copper zirconium fluoride Cu2ZrF8 in #97 by r2SCAN+D3(BJ)-ATM → effective mass of electrons 2.62 mₑ
PbSnSe2 in P4/nmm, (101) surface, 8.0 Å film by mBEEF → CBM depth below vacuum 3.59 eV
H2HfSe in #166, 2D sheet, 2 layers by rVV10 → hole effective mass mh* harmonically averaged over directions 0.440 mₑ
LaPdTl in P31m, neutral La-on-Pd antisite (9-fold site), 27-atom cell, from the pure elements by DFT-HSE06 (remark: doubtful: it includes the strain energy of another functional's geometry) → formation energy 3.38 eV
VFe2Pt9 intermetallic in #123, neutral v_V center, 48-atom cell by r2SCAN+rVV10 → DOS near EF (about ±0.4 eV) 0.776 states/eV per atom, spin polarization P close to the Fermi level -2.10 %, net magnetic moment of the simulation cell (spin only) 43.05 μ_B, largest single-site spin moment (m_max) 3.638 μ_B
Ge4SeTe3 in #221 by DFT (LDA) → Debye temperature from elastic constants 311.9 K
CaNi2P4 in Fddd, (010) surface, 9.2 Å film by SevenNet-l3i5 (machine-learned potential) → E_surf 0.63 J/m^2
t-O2Zr, Cd_Zr center, 1 in 16 by mTASK → net magnetic moment of the simulation cell (spin only) 2 μ_B, largest single-site spin moment (m_max) 0.250 μ_B
TiTaMo4 intermetallic in #65, (100) face, 6.7 Å film by PET-OMAD-S (machine-learned potential) → E_surf 2.83 J/m^2
indium sulfide In2S3 in #36, 2D sheet, 2 layers by HSEsol (remark: doubtful) → hole effective mass mh* harmonically averaged over directions 1.772 mₑ
Na2O3S in #147, neutral O_i center, 36-atom cell, from the pure elements by r2SCAN+rVV10 → formation energy -2.59 eV
AlAsGa4P4 in #119 by DFT-PBEsol → effective mass of electrons 0.36 mₑ
strontium calcium iridium silicide SrCaIr2Si2 in #99, neutral V_Ir center, 24-atom cell, from the pure elements by optB86b-vdW (remark: doubtful: it includes the strain energy of another functional's geometry) → formation energy 2.34 eV
sodium scandium bismuth oxide NaScBi2O6 in #146, Te_Bi center (site 1 of 2), 7.14% Te by DFT-r2SCAN → unit-cell parameter a 5.596 Å, unit-cell edge length c 15.54 Å, ⟨dNN⟩ (dopant site, 6-fold coordination) 1.949 Å, volume change per atom 0.080 %
Pb2SSe in #6, P_S center (site 1 of 3), 1 in 12 by DFT-r2SCAN (remark: doubtful) → energy of substitution 1.73 eV
VGaO3 in P63/mmc, In substituting for Ga, 1 in 8 by optB88-vdW+U → net magnetic moment of the simulation cell (spin only) 16 μ_B, largest single-site spin moment (m_max) 1.947 μ_B